Calculated properties

We ran PBEsol+U+SOC on monoclinic GdNbO4 (gadolinium niobate) (space group C2/c, No. 15) and found that its net spin moment is 1.16 μB per atom. When Fe4O5 (space group Cmcm) is calculated with vdW-DF-cx (remark: not the ground state), the net spin moment is 1.89 μB per atom. When orthorhombic Ce2FeGe4 (cerium iron germanide) (space group Amm2, No. 38) (uniaxial strain ∥ [100]: +2%) is calculated with GAM, the net spin moment is 0.46 μB per atom. When rhombohedral FrCrS2 (francium chromium sulfide) (space group R-3m, No. 166) (↑↑ spin arrangement) is calculated with r²SCANh, the net spin moment is 0.75 μB per atom. We ran TM on tetragonal TiCo3 intermetallic (space group I4/mmm, No. 139) and found that its net spin moment is 0.81 μB per atom. We ran DFT (PBEsol) on Sc2MnCuC (space group P4/mmm) (remark: not the ground state) and found that its net spin moment is 0.26 μB per atom. When rhombohedral C2Cr3HfN2 (space group R-3m, No. 166) is calculated with DFT-LDA (remark: not the ground state), the net spin moment is 0.31 μB per atom. When cubic MnTaMoIr intermetallic (space group F-43m, No. 216) is calculated with DFT (PBEsol), the net spin moment is 0.73 μB per atom. When tetragonal Ca2FePbO6 (calcium iron lead oxide) (space group I4/m, No. 87) is calculated with vdW-DF-cx (remark: not the ground state), the net spin moment is 0.25 μB per atom. We ran r2SCAN meta-GGA on hexagonal UPt2Sn intermetallic (space group P63/mmc, No. 194) and found that its net spin moment is 0.48 μB per atom. We ran r2SCAN meta-GGA on PtCo3 (space group Pm-3m) (on the lattice of PtCu3) and found that its net spin moment is 1.59 μB per atom. We ran optB88-vdW on RhCo2Ir2Al5 (space group P4/mmm) and found that its net spin moment is 0.06 μB per atom.